Simulation summary

With r²SCAN+D3(BJ)-ATM, we obtain for ordered AcLuTe₀.₅S₂.₅ [Amm2] a mean electron effective mass of 0.45 electron masses.

Calculations on Zr₂YN₃ [P3̄m1] with vdW-DF2 yield a density of states within about 0.2 eV of the Fermi level of 0.306 states/eV per atom, a shear modulus (Hill average) of 127.4 GPa, a Young's modulus (Hill average) of 313.8 GPa, an elastic constant C11 of 355.7 GPa, an elastic constant C12 of 107.6 GPa and an elastic constant C13 of 116.6 GPa.

Calculations on CuTi₃Zr₃Se₂ [P6̄2m] with SevenNet-0 (machine-learned potential) yield a lowest optical phonon at the zone centre (negative if imaginary) of 58.93 cm⁻¹.

Calculations on Ga₂Ti [Cmmm] with PBEsol (remark: doubtful: the cells may differ in a second way, such as a distortion that only some of them made, so their differences needn't come from the stated change) yield a density of states within about 0.4 eV of the Fermi level of 0.708 states/eV per atom and a highest zone-centre vibration of the computed cell of 281.9 cm⁻¹.